AMSET without the carriers' screening of phonons (r²SCAN's bands fitted to HSE06's, with spin-orbit coupling) run on Th3P4-type As4Th3, temperature: 600, bands: hse06, carriers: holes, doping: 19 finished: AMSET-predicted Seebeck coefficient α at nh = 10¹⁹ cm⁻³ and T = 600 K = 431 μV/K